{"compound": "the reaction Rh(cod)(Cp)* → Rh(cod)* + (Cp)* on Rh(211) precovered with 7.9 O per nm²", "system": "1.78 nm² cell, cod: 1,5-cyclooctadiene", "method": "harmonic transition-state theory on r²SCAN+rVV10//rev-vdW-DF2", "remark": "the same calculation in rev-vdW-DF2 missed its lab check on clean surfaces' barriers; the layer rearranges into a higher form than its reference, and a lower one may exist; the slab's lower magnetic state isn't used; may be too fast, as any rise to the separated fragments isn't counted", "log10 γ (reaction probability per gas-phase collision with the surface, no blocking by the layer, 300 °C)": 0.0}
{"compound": "Si-I", "system": "Sb–Se complex (Sb_Si–Se_Si), charge 0, spin 1/2, about C3v symmetry, nucleus: Si with 4 Si at 2.36 Å, 5.8 Å from the atom with the most spin, mean of 6 alike", "method": "HSE06", "remark": "probably depends on the cell's size; the isotropic part lacks core polarization", "weakest principal silicon-29 hyperfine coupling [MHz]": -20.3, "²⁹Si A-tensor principal component of second-largest magnitude [MHz]": -20.5, "largest-magnitude principal value of the ²⁹Si hyperfine tensor [MHz]": -21.7}
{"compound": "α-Al2O3(0001), initially bare, with O replaced by 2 F at 10.2 per nm²", "system": "recoil ejection of AlF from the surface, outward-normal kick to the whole AlF group incl. shared ligands, 1 Al-O, 3 Al-F and 1 F-Al bonds to the surface, Al 2.74 Å below the highest atom, 1.37 nm² cell, 0 K, one trajectory, 19.17 eV recoil, departing fragment = kicked atoms plus ligands that stayed on them, minus any that broke away", "method": "r²SCAN molecular dynamics", "departing fragment's kinetic energy normal to the surface at 6.04 fs [eV]": 17.18, "departing fragment's kinetic energy normal to the surface at 12.22 fs [eV]": 14.37, "departing fragment's kinetic energy normal to the surface at 18.79 fs [eV]": 11.14, "departing fragment's kinetic energy normal to the surface at 26.94 fs [eV]": 7.74, "departing fragment's kinetic energy normal to the surface at 37.43 fs [eV]": 4.21, "departing fragment's kinetic energy normal to the surface at 51.76 fs [eV]": 1.60}
{"compound": "SiO2 layer on Si0.5Ge0.5(001) strained to match silicon in-plane", "system": "Si dangling bond (backed by two Si and one Ge, a model of the Pb1 centre) near the interface, 1.0 Å into the Si0.5Ge0.5 from interface 1, total charge 0, reaction: Si-H → H in one of that atom's back bonds", "method": "HISS", "remark": "one path at one site in one model; the same calculation in HSE06 missed its lab check", "forward reaction barrier [eV]": 2.09}